r2SCAN+rVV10 predicts that Y<sub>4</sub>InAsTe<sub>2</sub> (P2/m) has a mean interband ε″ (800–2500 nm) of 19.
r2SCAN+rVV10 gives La2YZrO (P4/mmm) a mean interband ε″ (800–2500 nm) of 47.
r2SCAN gives Mg<sub>2</sub>Rh<sub>5</sub>Si<sub>2</sub>As (P4/mbm) a mean interband ε″ (800–2500 nm) of 36.
r2SCAN gives Ca2Cu3P4 (Ibam) a mean interband ε″ (800–2500 nm) of 6.0.
r2SCAN+rVV10 predicts that Y8SiTe4S3 (R-3m) has a mean interband ε″ (800–2500 nm) of 16.
r2SCAN predicts that Ba2CaPt2 (P4/mbm) has a mean interband ε″ (800–2500 nm) of 20.
r2SCAN predicts that Rh<sub>4</sub>ZnGe<sub>2</sub> (P4/mmm) has a mean interband ε″ (800–2500 nm) of 15.
r2SCAN gives Sc<sub>2</sub>MgTiO (P4/mmm) a mean interband ε″ (800–2500 nm) of 32.
r2SCAN predicts that Mg<sub>2</sub>PdSn<sub>2</sub> (I4<sub>1</sub>/amd) has a mean interband ε″ (800–2500 nm) of 24.
r2SCAN predicts that Sc<sub>4</sub>ZrRu<sub>5</sub> (P4/mmm) has a mean interband ε″ (800–2500 nm) of 11.
r2SCAN gives Y<sub>2</sub>NiAg (P4/mmm) a mean interband ε″ (800–2500 nm) of 17.
r2SCAN gives YbNiIn<sub>2</sub> (Cmcm) a mean interband ε″ (800–2500 nm) of 36.
r2SCAN predicts that Cu<sub>7</sub>Ag (Cmmm) has a mean interband ε″ (800–2500 nm) of 4.2.
r2SCAN predicts that LaRh<sub>3</sub>BAs (Cmcm) has a mean interband ε″ (800–2500 nm) of 25.
r2SCAN predicts that Zr<sub>2</sub>AlGe (P2<sub>1</sub>/m) has a mean interband ε″ (800–2500 nm) of 22.
r2SCAN gives BaPdN (P4<sub>2</sub>/mmc) a mean interband ε″ (800–2500 nm) of 7.1.